{"formula": "orthorhombic LaAuAl2", "sg": "Cmcm", "xc": "r2SCAN", "mean Bader basin volume (La) [Å³]": 22.2, "mean Bader basin volume (Au) [Å³]": 31.6, "mean Bader basin volume (Al) [Å³]": 15.5}
{"formula": "orthorhombic NbV2S", "sg": "Cmcm", "xc": "r2SCAN", "net magnetic moment [μB/atom]": 0.00}
{"formula": "tetragonal Ca2Ni3AlP4", "sg": "P-4m2", "xc": "r2SCAN", "reflectance (450 nm) [%]": 41, "reflectance (550 nm) [%]": 36, "reflectance (633 nm) [%]": 36, "reflectance (650 nm) [%]": 36}
{"formula": "rhombohedral HoZnPO", "sg": "R-3m", "xc": "r2SCAN", "electrons per atom (filled shells, Ho 5d)": 1.5, "band centre from the valence band top (filled shells, Ho 5d) [eV]": -4.76, "electrons per atom (filled shells, Zn 3d)": 10, "band centre from the valence band top (filled shells, Zn 3d) [eV]": -7.54, "electrons per atom (filled shells, P 3p)": 4.6, "band centre from the valence band top (filled shells, P 3p) [eV]": -3.09}